Computed values

formula, space group, system, functional, result
ordered In0.5Ga0.5S, Pmn2_1, "uniaxially strained by -2.4% along [010], zero transverse strain", r2SCAN0, computed band gap 3.78 eV
ordered Rb0.5K0.5CaSb, P4mm, -, HSE06, cell volume per atom 40.4 Å3/atom
Hf2MnPt4V, Cmmm, -, HSE06, minimum optical phonon frequency ω_min at the Γ point (imaginary modes negative) -110.0 cm-1
V2Fe3Al, P4/mmm, -, r2SCAN, cell volume per atom 11.6 Å3/atom
CaO6V2, C2/m, -0.5% axial strain in the [001] direction, HSE06, computed band gap 4.50 eV
Sc6CoNi3Zn2, I4mm, "+1.6% biaxial strain in the (001) plane, other dimensions held", MACE-MPA-0 (machine-learned potential), elastic strain energy 5.447 meV/atom; average in-plane stress (σxx + σyy)/2 (tensile > 0) 3.142 GPa
C2HfV2, Immm, -, r2SCAN, cell parameter a 3.093 Å; lattice constant b 3.994 Å; length of lattice vector c 9.744 Å; calculated density 8.398 g/cm3; nearest-neighbor distance averaged over all atoms 2.062 Å; average bond length from V to its 4 closest atoms 2.025 Å
AsBaGeRu2, I4mm, -, PET-OMat-S (machine-learned potential), VRH shear modulus G 42.42 GPa; Young's modulus (Voigt–Reuss–Hill average) 102.8 GPa; elastic stiffness constant C11 151.1 GPa; elastic stiffness constant C12 50.82 GPa; elastic stiffness constant C13 30.94 GPa; elastic stiffness constant C33 64.14 GPa
CTi2, Cmcm, in the Ti2O lattice, r2SCAN, "electronic density of states near the Fermi level (within about 0.2 eV) 0.538 states/eV per atom; Drude ħω_p (rms average over x, y and z) 3.819 eV; ⟨ρλ⟩ (orientational average) 12.49 10⁻¹⁶ Ω m²"
AgSSeY, Cmm2, -, PBEsol, minimum optical phonon frequency ω_min at the Γ point (imaginary modes negative) 42.31 cm-1
HfPb2GeO8, Cmm2, on the lattice of HfSn2GeO8, HSE06, computed smallest direct gap 2.568 eV
Li2NbO6P, R-3, -, r2SCANh, cell volume per atom 8.8 Å3/atom